Simulation summary

- BAl4AsSb4 (space group R3m): PET-OMAD-S (machine-learned potential) bulk modulus 56 GPa
- Ti6SnPb (space group Amm2, no. 38): LDA (remark: doubtful: it includes the strain energy of another functional's geometry) enthalpy of formation -0.2 eV per atom
- In5Al2Sb7 (space group I-4m2, no. 119): HSE06 average electron effective mass 0.04 mₑ
- SrZrP2O8 (space group C2/m, no. 12): PBEsol min. optical phonon freq. at Γ (imag. as negative) -41.45 cm-1, relative permittivity ε_r (electronic contribution, averaged over directions) 3.111, directionally averaged long-wavelength refractive index 1.764
- In2Ga3P3Te2Se (space group Pmm2, no. 25): LDA enthalpy of formation -0.3 eV per atom
- Lu4S2TeSeH4 (space group C2/m): r2SCAN (remark: without LO-TO splitting) highest Γ-point phonon frequency 1225 cm-1
- TiAl2Si (space group I4/mmm, no. 139), fixed ZrAl2Si cell: r2SCAN (remark: without LO-TO splitting) highest Γ-point phonon frequency 335 cm-1
- NaMnSe2 (space group I-4m2, no. 119): HSE06 (remark: doubtful: it relaxed to a cell whose proportions differ from the given one's by over 8%; without LO-TO splitting) highest Γ-point phonon frequency 258 cm-1
- BeHg3Te4 (space group I-42m, no. 121): PET-OMat-S (machine-learned potential) maximum zone-centre phonon frequency ω_max of the modelled cell 401.1 cm-1
- Heusler MnNi2Sb (space group Fm-3m): OFR2 electronic density of states near the Fermi level (within about 0.2 eV) 0.541 states/eV per atom, mean Fermi speed 4.632 10⁵ m/s, degree of spin polarisation around E_F -11.96 %, maximum spin magnetic moment on a single atom 3.640 μB
- Fr3CsAt4 (space group Im-3m, no. 229): HSE06 average volume per atom 55 Å3/atom
- Au2HgPbTe4 (space group I-42m, no. 121): MACE-MPA-0 (machine-learned potential) average volume per atom 36 Å3/atom